[hybrid DFT (HSE06)] β-Si3N4, P at an interstitial site (remark: further charges may be stable): spectral width of the emission at T = 300 K (h⁺ capture, initial q = -1) = 0.64 eV
[DFT (r2SCAN)] tetragonal ZnNi2O4 (I41/a, No. 88), (001)-oriented surface, Zn-terminated, with 2 O beneath: work function Φ = 4.62 eV
[DFT (r2SCAN)] ZrCr5P3 (P21/m), (001) surface, ending in Cr over Cr and P: work function Φ = 3.70 eV
[DFT (r2SCAN)] CsCl-type PrCd, (111)-oriented surface, terminated by half a layer of Cd, with Pr beneath: shift of the outer Cd atoms toward the vacuum, relative to the slab midplane = -0.34 Å
[r2SCAN with HSE06 band edges] trigonal CaCu2S2 (P-3m1, No. 164), H at an interstitial site: transition level ε(+/0) measured from the VBM = 0.95 eV, transition level ε(+/0) measured down from the CBM = 1.47 eV, transition level ε(0/-) measured from the VBM = 1.19 eV, transition level ε(0/-) measured down from the CBM = 1.23 eV
[hybrid DFT (HSE06)] trigonal Sr3Al3Ge2SbO14 (P321, No. 150), O monovacancy, 2d position, fractional coordinates 1/3, 2/3, 0.82 (remark: further charges may be stable): transition level ε(2+/0) measured from the VBM = 2.30 eV, transition level ε(2+/0) measured down from the CBM = 3.17 eV
[hybrid DFT (HSE06)] trigonal Tb2SiCl2 (P-3m1, No. 164), P on the Si site (remark: 4f levels left out): transition level ε(+/0) measured from the VBM = 0.19 eV, transition level ε(+/0) measured down from the CBM = 0.00 eV
[r2SCAN+rVV10 with HSE06 band edges] monoclinic CaB5O8(OH)·H2O (P21/c, No. 14), Si on the B site, Wyck. 4e, frac. coords 0.32 0.05 0.65, defect's lowest-energy growth limit: defect formation energy with E_F halfway between the VBM and CBM = 1.87 eV
[DFT (r2SCAN)] rhombohedral BaPtF6 (R-3m, No. 166), (01-12)-oriented surface, F-terminated, with 2 F beneath: surface formation energy = 0.52 J/m^2
[hybrid DFT (HSE06)] olivine-type Ca2SiSe4, native Si interstitial: transition level ε(4+/2+) measured from the VBM = 0.32 eV, transition level ε(4+/2+) measured down from the CBM = 3.13 eV, transition level ε(2+/0) measured from the VBM = 1.45 eV, transition level ε(2+/0) measured down from the CBM = 2.00 eV, transition level ε(0/-) measured from the VBM = 2.51 eV, transition level ε(0/-) measured down from the CBM = 0.95 eV
[hybrid DFT (HSE06)] orthorhombic La3GaO6 (Cmc21, No. 36), La antisite on the Ga site: transition level ε(+/0) measured from the VBM = 0.80 eV, transition level ε(+/0) measured down from the CBM = 4.68 eV, transition level ε(0/2-) measured from the VBM = 4.60 eV, transition level ε(0/2-) measured down from the CBM = 0.88 eV, transition level ε(2-/4-) measured from the VBM = 4.73 eV, transition level ε(2-/4-) measured down from the CBM = 0.75 eV
[DD-RSH-CAM] cubic In7AlAs8 (F-43m, No. 216), Mg on the Al site: transition level ε(0/-) measured from the VBM = 0.04 eV, transition level ε(0/-) measured down from the CBM = 0.75 eV